DFT results

Crystal & Symmetry & Case & Theory & Remark & Result \\
\hline
Bi$_3$NbO$_7$ & C222$_1$ & (010) biaxial strain, ε$_∥$ = +2.4%, ε$_⊥$ = 0 & TM & - & mean electron effective mass 0.58 electron masses \\
ZnTiF$_6$ & R$\bar{3}$ & - & RPA@r²SCAN & - & formation energy -3.12 eV per atom \\
Mo2CoNi2Si4 & P3m1 & - & PET-OMat-S (machine-learned potential) & - & shear modulus (Hill average) 52.60 GPa; Young's modulus (Hill average) 143.2 GPa; elastic constant C11 222.2 GPa; elastic constant C12 144.9 GPa; elastic constant C13 142.1 GPa; elastic constant C33 240.3 GPa \\
Zr$_3$RhFe$_2$Al$_3$ & P$\bar{6}$2m & - & DFT-r2SCAN & - & density 6.514 g/cm³; mean distance to the nearest neighbour 2.600 Å; lattice constant a 7.025 Å; lattice constant c 3.395 Å; mean distance from the Zr site to its 11 nearest neighbours 2.881 Å \\
CAtN & R3m & in the CIN lattice & HISS+SOC & doubtful & mean electron effective mass 0.98 electron masses \\
InAlO$_3$ & R3c & (0001)-plane biaxial strain: -1.5% & DFT (LDA) & - & theoretical band gap 2.55 eV \\
CuGa2Te4 & Aem2 & - & DFT-HSE06 & doubtful: it includes the strain energy of another functional's geometry & energy relative to the I-42m order 10.38 meV/atom \\
In$_4$Ga$_2$AlP$_7$ & R3m & uniaxial strain ε = +1% along [1$\bar{1}$00] & DFT-r2SCAN & - & lattice constant a 4.065 Å; lattice constant c 69.35 Å; density 4.258 g/cm³; mean distance to the nearest neighbour 2.430 Å; shortest distance from P to its first shell of neighbours 2.354 Å; longest distance from P to its first shell of neighbours 2.562 Å \\
NbMoSe$_4$ & Pm & - & GFN1-xTB (tight binding) & without LO-TO splitting & highest zone-center phonon frequency 283 cm⁻¹ \\
CoAu7Si2 & I4/mmm & - & PBEsol+SOC & doubtful & density of states within about 0.2 eV of the Fermi level 0.689 states/eV per atom \\
Ga$_5$AlN$_3$As$_3$ & Cm & - & PET-MAD-S 1.6 (machine-learned potential) & without LO-TO splitting & highest zone-center phonon frequency 615 cm⁻¹ \\
Pd$_6$Cu & R$\bar{3}$ & - & r²SCAN+SOC & - & theoretical band gap 0.00 eV \\